r2SCAN+rVV10 predicts that tetragonal Mn4SrCs2As4 (I4/mmm) has a ρ of 5.27 g/cm3, an energy above the convex hull of competing phases of 16 meV/atom and an E_coh per atom of 3.46 eV per atom.

DFT (r2SCAN) gives tetragonal Ga4Cr2Lu (I4/mmm) a ρ of 8.10 g/cm3, an energy above the convex hull of competing phases of 38 meV/atom, an E_coh per atom of 3.54 eV per atom and a N(E_F) of 0.31 per eV per atom.

DFT (PBE) gives monoclinic CrNaGe2S6 (C2/c) a ρ of 3.26 g/cm3, an energy above the convex hull of competing phases of 93 meV/atom and an E_coh per atom of 3.60 eV per atom.

DFT (PBE) gives tetragonal CrCoRb2O4 (I-4) a ρ of 4.32 g/cm3, an energy above the convex hull of competing phases of 245 meV/atom, an E_coh per atom of 4.44 eV per atom and a N(E_F) of 0.19 per eV per atom.

DFT (r2SCAN) predicts that KZnP (P-6m2) has a ρ of 3.09 g/cm3, an energy above the convex hull of competing phases of 7 meV/atom and an E_coh per atom of 2.49 eV per atom.

r2SCAN+rVV10 gives triclinic ZnSiO6H6 (P1) a ρ of 3.44 g/cm3 and an E_coh per atom of 4.24 eV per atom.

In the lab, VLiO3 (C2/c) shows a density of 3.005 g/cm³ (single crystal, Archimedes). r2SCAN+U predicts that clinopyroxene-type VLiO3 has a ρ of 3.03 g/cm3 and an energy above the convex hull of competing phases of -2 meV/atom.

DFT (PBE) gives cubic Cs8Te (Fm-3m) (without spin polarization) a ρ of 2.10 g/cm3, an E_coh per atom of 1.22 eV per atom and a N(E_F) of 0.75 per eV per atom.